- BaCuRuAs₂ (I4̄m2, #119): PET-OMAD-S (machine-learned potential) mean atomic volume 20.6 Å³/atom
- CdZn4O5 (R3m): GGA-PBE E_f -1.32 eV per atom
- Bi₅SbS₉, two-dimensional (2D) nanosheet, +1% biaxial strain in its plane: GGA-PBE conduction band minimum below the vacuum level 5.41 eV
- Na₅MnO₅ (C2/c, #15), spins ferromagnetic: PBE+U calculated band gap Eg 0.80 eV